Calculated properties

* amorphous mixed oxide of indium, gallium and zinc in the atomic proportions 10:1:1, Ga atom (neighbours O at 1.89, 1.91, 1.95, 1.95 and 1.99 Å; nearest metal In at 2.98 Å), undefected host, quenched structure no. 2: HSE06 ΔSCF on r2SCAN geometries (remark: not checked against measurements; a learned potential made the glass) core-level Ga 2p binding-energy shift (relative to its element's mean in the defect-free film) -0.02 eV
* amorphous InGaZn4O7 capped with amorphous HfO2, Ga atom (bonded to 3 O at 1.86 to 1.90 Å and 1 N at 1.96 Å; bonded to the added N; 0.3 Å into the amorphous InGaZn4O7 from the interface) at an O vacancy with added NH (charge +4; 0.4 Å into the amorphous InGaZn4O7 from the interface) in a stack: PBEsol ΔSCF on HSE06 geometries (remark: atoms' shifts narrowly missed their lab check; one small model of the interface; includes a wider rearrangement of the stack; atoms move off their sites; the passivant doesn't stay bonded at the defect) core-level Ga 2p binding-energy shift (relative to the same atom without the defect) 0.51 eV, initial-state part of the Ga 2p shift (relative to the same atom without the defect) 0.73 eV, final-state (screening) part of the Ga 2p shift (relative to the same atom without the defect) -0.22 eV
* amorphous InGaZnO4 capped with amorphous HfO2, Ga atom (bonded to 3 O at 1.91 to 2.00 Å and 1 In at 2.96 Å; 1.6 Å from the defect's centre; 6.6 Å into the amorphous InGaZnO4 from the interface) at an O vacancy (charge 0; 6.5 Å into the amorphous InGaZnO4 from the interface) in a stack: HSE06 ΔSCF (remark: atoms' shifts narrowly missed their lab check; one small model of the interface) core-level Ga 2p binding-energy shift (relative to the same atom without the defect) -0.51 eV
* CuAu-I ordered In0.5Ga0.5As, nearest-neighbor C_As–H_i pair, In and Ga in alternate (001) planes (the real alloy is mostly random), charge 0, atom: Ga with 1 C at 2.00 Å and 3 As at 2.48 to 2.54 Å, 2.0 Å from the defect: r2SCAN ΔSCF (remark: such values missed their lab check, which had only other elements; one k-point can split like atoms by about 0.3 eV) core-level Ga 2p binding-energy shift (relative to the perfect crystal) -0.27 eV, initial-state part of the Ga 2p shift (relative to the perfect crystal) -0.34 eV, final-state (screening) part of the Ga 2p shift (relative to the perfect crystal) 0.07 eV
* amorphous mixed oxide of indium, gallium and zinc in the atomic proportions 4:2:3, random atom, defect-free: LAK ΔSCF on r2SCAN geometries (remark: not checked against measurements; a learned potential made the glass) core-level Ga 2p binding-energy shift (relative to its element's mean in the defect-free film, mean over 12 sites) -0.08 eV, core-level Ga 2p binding-energy shift (relative to its element's mean in the defect-free film, lowest of 12 sites) -0.63 eV, core-level Ga 2p binding-energy shift (relative to its element's mean in the defect-free film, highest of 12 sites) 0.32 eV, scatter (1σ) of the core-level Ga 2p binding-energy shift (over 12 sites) 0.27 eV, core-level Ga 2p binding-energy shift (relative to its element's mean in the defect-free film, mean over the 9 sites where it's bonded to 4 O) -0.11 eV, core-level Ga 2p binding-energy shift (relative to its element's mean in the defect-free film, mean over the 3 sites where it's bonded to 5 O) 0.01 eV
* monoclinic Ga2O3, nearest-neighbor Mg_Ga–Ga_i pair, charge +2, on the Ga site with 4 O at 1.84 to 1.87 Å and the Ga site with 6 O at 1.94 to 2.07 Å, atom: Ga with 4 O at 1.76 to 1.89 Å and 1 Mg at 2.55 Å, part of the defect: HSE06 ΔSCF on r2SCAN geometries (remark: such values missed their lab check, which had only other elements) core-level Ga 2p binding-energy shift (relative to the mean over Ga's sites in the perfect crystal) 1.34 eV
* amorphous InGaZnO4, Ga atom (with a share of the trapped electrons; neighbours O at 1.81, 1.86 and 1.92 Å; nearest metal In at 2.59 Å; 2.5 Å from the defect) at interstitial H (charge -1; as a hydroxyl; nearest metals Zn at 2.4 Å, Zn at 2.5 Å, Ga at 2.5 Å, Ga at 2.5 Å and In at 2.8 Å): r2SCAN ΔSCF (remark: not checked against measurements; a learned potential made the glass; metals trap two of the electrons, and in HSE06 such forms are almost never as stable as charge +1; without the cell's charged background, about 0.2 eV higher per unit of positive charge) core-level Ga 2p binding-energy shift (relative to its element's mean in the defect-free film) -0.46 eV
* In-Ga-O in the amorphous phase (In:Ga at. ratio 1:5), Ga atom (with a share of the trapped electrons; neighbours O at 1.90, 1.90 and 1.92 Å; nearest metal Ga at 2.56 Å; 1.35 Å from the defect) at an O vacancy (charge 0; the missing O was bonded to 4 Ga; nearest metals Ga at 1.3 Å, Ga at 1.6 Å, Ga at 2.3 Å, Ga at 2.3 Å and Ga at 3.4 Å): HSE06 ΔSCF on r2SCAN geometries (remark: not checked against measurements; a learned potential made the glass) core-level Ga 2p binding-energy shift (relative to its element's mean in the defect-free film) -0.50 eV
* In-Ga-O in the amorphous phase (In:Ga at. ratio 3:1), Ga atom (with a share of the trapped electrons; neighbours O at 1.88, 1.90 and 1.93 Å; nearest metal In at 2.69 Å; 1.7 Å from the defect) at an O vacancy holding one H (charge -1; as H on metal; the missing O was bonded to 1 In and 2 Ga; nearest metals Ga at 1.7 Å, Ga at 1.9 Å, In at 2.0 Å, In at 3.2 Å and Ga at 3.2 Å): LAK ΔSCF on r2SCAN geometries (remark: not checked against measurements; a learned potential made the glass; it may ionize in a larger cell; metals trap two of the electrons, and in HSE06 such forms are almost never as stable as charge +1; without the cell's charged background, about 0.2 eV higher per unit of positive charge) core-level Ga 2p binding-energy shift (relative to its element's mean in the defect-free film) -0.79 eV
* pseudomorphic Al0.25Ga0.75N on GaN(0001), Ga atom (bonded to 4 N at 1.92 to 1.95 Å; 3.8 Å from the defect's centre; 4.2 Å into the GaN from the interface at the N face (000-1) of GaN) at interstitial H (charge -1; 5.5 Å into the GaN from the interface at the Ga face (0001) of GaN) in a stack: r2SCAN ΔSCF on HSE06 geometries (remark: atoms' shifts narrowly missed their lab check; one small model of the interface; the alloy is an ordered stand-in) core-level Ga 2p binding-energy shift (relative to the same atom without the defect) -0.44 eV
* amorphous Ga-Zn oxide (Ga:Zn = 1:1), Ga atom (neighbours O at 1.84, 1.86 and 1.87 Å; H at 1.57 Å; nearest metal Ga at 2.97 Å; 1.57 Å from the defect) at an O vacancy holding one H (charge -1; as H on metal; the missing O was bonded to 3 Ga; nearest metals Ga at 1.8 Å, Ga at 1.9 Å, Ga at 2.3 Å, Zn at 3.1 Å and Zn at 3.2 Å): HSE06 ΔSCF on r2SCAN geometries (remark: not checked against measurements; a learned potential made the glass; metals trap two of the electrons, and in HSE06 such forms are almost never as stable as charge +1; without the cell's charged background, about 0.2 eV higher per unit of positive charge) core-level Ga 2p binding-energy shift (relative to its element's mean in the defect-free film) -0.08 eV
* amorphous mixed oxide of indium, gallium and zinc in the atomic proportions 1:1:2, Ga atom (neighbours O at 1.93, 1.95, 1.98, 1.98 and 1.99 Å; nearest metal Zn at 2.81 Å), undefected host, quenched structure no. 6: r2SCAN ΔSCF (remark: not checked against measurements; a learned potential made the glass) core-level Ga 2p binding-energy shift (relative to its element's mean in the defect-free film) 0.07 eV
* amorphous mixed oxide of indium, gallium and zinc in the atomic proportions 2:2:1, Ga atom (with a share of the trapped electrons; neighbours O at 1.84, 1.92 and 2.02 Å; nearest metal In at 2.64 Å; 3.41 Å from the defect) at interstitial H (charge -1; as a hydroxyl; nearest metals Ga at 2.7 Å, In at 2.7 Å, In at 2.8 Å, In at 2.9 Å and In at 3.1 Å): HSE06 ΔSCF on r2SCAN geometries (remark: not checked against measurements; a learned potential made the glass; metals trap two of the electrons, and in HSE06 such forms are almost never as stable as charge +1; without the cell's charged background, about 0.2 eV higher per unit of positive charge) core-level Ga 2p binding-energy shift (relative to its element's mean in the defect-free film) -0.63 eV
* amorphous Ga-Zn oxide (Ga:Zn = 5:1), Ga atom (neighbours O at 1.83, 1.85, 1.88 and 2.03 Å; nearest metal Ga at 3.01 Å; 2.77 Å from the defect) at an O vacancy (charge +2; the missing O was bonded to 3 Ga and 1 Zn; nearest metals Ga at 2.1 Å, Ga at 2.3 Å, Ga at 2.8 Å, Zn at 2.9 Å and Ga at 3.1 Å): LAK ΔSCF on r2SCAN geometries (remark: not checked against measurements; a learned potential made the glass; includes a lasting rearrangement of the glass; without the cell's charged background, about 0.2 eV higher per unit of positive charge) core-level Ga 2p binding-energy shift (relative to its element's mean in the defect-free film) 0.91 eV
* Al2O3 on GaN(0001), Ga atom (bonded to 3 N at 1.99 to 2.03 Å and 1 Al at 2.69 Å; 1.6 Å from the defect's centre; 0.7 Å into the GaN from the interface at the Ga face (0001) of GaN) at an O vacancy (charge 0; 0.8 Å into the amorphous Al2O3 from the interface at the Ga face (0001) of GaN) in a stack: PBEsol ΔSCF on HSE06 geometries (remark: atoms' shifts narrowly missed their lab check; one small model of the interface; the glass has partly ordered) core-level Ga 2p binding-energy shift (relative to the mean line inside the GaN without the defect) -0.40 eV, initial-state part of the Ga 2p shift (relative to the mean line inside the GaN without the defect) -0.21 eV, final-state (screening) part of the Ga 2p shift (relative to the mean line inside the GaN without the defect) -0.19 eV
* SiO2/Al0.25Ga0.75N structure with polar interfaces, Ga atom (bonded to 3 O at 1.80 to 1.83 Å and 1 N at 1.98 Å; 1.2 Å into the amorphous SiO2 from the interface at the N face (000-1) of Al0.25Ga0.75N) in a stack: PBEsol ΔSCF on HSE06 geometries (remark: atoms' shifts narrowly missed their lab check; one small model of the interface; includes this model's interface dipole) core-level Ga 2p binding-energy shift (relative to the mean line inside the Al0.25Ga0.75N) 0.26 eV, initial-state part of the Ga 2p shift (relative to the mean line inside the Al0.25Ga0.75N) -0.60 eV, final-state (screening) part of the Ga 2p shift (relative to the mean line inside the Al0.25Ga0.75N) 0.86 eV
* In-Ga-O in the amorphous phase (In:Ga at. ratio 1:1), Ga atom (with a share of the trapped electrons; neighbours O at 1.88, 1.90 and 1.96 Å; nearest metal Ga at 2.43 Å; 3.1 Å from the defect) at interstitial H (charge -1; as a hydroxyl; nearest metals Ga at 2.4 Å, In at 2.6 Å, Ga at 2.9 Å, Ga at 3.0 Å and Ga at 3.1 Å): r2SCAN ΔSCF (remark: not checked against measurements; a learned potential made the glass; metals trap two of the electrons, and in HSE06 such forms are almost never as stable as charge +1; includes a lasting rearrangement of the glass; without the cell's charged background, about 0.2 eV higher per unit of positive charge) core-level Ga 2p binding-energy shift (relative to its element's mean in the defect-free film) -0.40 eV
* amorphous mixed oxide of indium, gallium and zinc in the atomic proportions 1:3:2, Ga atom (neighbours O at 1.82, 1.83, 1.84 and 1.93 Å; nearest metal Ga at 3.09 Å), undefected host, quenched structure no. 5: HSE06 ΔSCF on r2SCAN geometries (remark: not checked against measurements; a learned potential made the glass) core-level Ga 2p binding-energy shift (relative to its element's mean in the defect-free film) -0.12 eV
* amorphous In3GaZn2O8 capped with amorphous Al2O3, Ga atom (bonded to 6 O at 1.87 to 2.28 Å; 3.1 Å from the defect's centre; at the interface) at an O vacancy (charge 0; 2.8 Å into the amorphous In3GaZn2O8 from the interface) in a stack: HSE06 ΔSCF (remark: atoms' shifts narrowly missed their lab check; one small model of the interface; includes a wider rearrangement of the stack; not converged with the cell's size) core-level Ga 2p binding-energy shift (relative to the mean line inside the amorphous In3GaZn2O8 without the defect) 0.72 eV
* a-SiO2/β-Ga2O3(010), Ga atom (bonded to 6 O at 1.93 to 2.18 Å; 5.4 Å into the β-Ga2O3 from the interface) in a stack: PBEsol ΔSCF on HSE06 geometries (remark: atoms' shifts narrowly missed their lab check; one small model of the interface) core-level Ga 2p binding-energy shift (relative to the mean line inside the β-Ga2O3) 0.09 eV, initial-state part of the Ga 2p shift (relative to the mean line inside the β-Ga2O3) -0.04 eV, final-state (screening) part of the Ga 2p shift (relative to the mean line inside the β-Ga2O3) 0.13 eV
* wurtzite GaN (P63mc), Si_N, charge -1, atom: Ga with 3 N at 1.96 Å and 1 Si at 2.19 Å, 2.2 Å from the defect: HSE06 ΔSCF on r2SCAN geometries (remark: such values missed their lab check, which had only other elements) core-level Ga 2p binding-energy shift (relative to the perfect crystal) -1.03 eV
* In-Ga-O in the amorphous phase (In:Ga at. ratio 2:1), Ga atom (with a share of the trapped electrons; neighbours O at 1.84, 1.91 and 1.95 Å; nearest metal In at 2.92 Å; 2.02 Å from the defect) at an O vacancy (charge 0; the missing O was bonded to 1 In and 2 Ga; nearest metals Ga at 2.0 Å, In at 2.1 Å, Ga at 2.3 Å, In at 2.4 Å and In at 3.2 Å): LAK ΔSCF on r2SCAN geometries (remark: not checked against measurements; a learned potential made the glass) core-level Ga 2p binding-energy shift (relative to its element's mean in the defect-free film) -0.31 eV
* amorphous mixed oxide of indium, gallium and zinc in the atomic proportions 1:2:1, Ga atom (neighbours O at 1.86, 1.87, 1.87 and 1.88 Å; nearest metal Ga at 2.88 Å; 2.31 Å from the defect) at an O vacancy (charge +2; the missing O was bonded to 2 Ga and 1 Zn; nearest metals Zn at 2.2 Å, Ga at 2.3 Å, Ga at 2.3 Å, Ga at 3.0 Å and Ga at 3.2 Å): r2SCAN ΔSCF (remark: not checked against measurements; a learned potential made the glass; without the cell's charged background, about 0.2 eV higher per unit of positive charge) core-level Ga 2p binding-energy shift (relative to its element's mean in the defect-free film) 0.59 eV
* Ga-Zn-O in the amorphous phase (Ga:Zn at. ratio 2:1), Ga atom (with a share of the trapped electrons; neighbours O at 1.88, 1.89 and 1.92 Å; nearest metal Ga at 2.59 Å; 1.58 Å from the defect) at an O vacancy (charge 0; the missing O was bonded to 2 Ga and 2 Zn; nearest metals Ga at 1.4 Å, Ga at 1.6 Å, Zn at 2.1 Å, Zn at 2.6 Å and Ga at 3.4 Å): LAK ΔSCF on r2SCAN geometries (remark: not checked against measurements; a learned potential made the glass) core-level Ga 2p binding-energy shift (relative to its element's mean in the defect-free film) -0.45 eV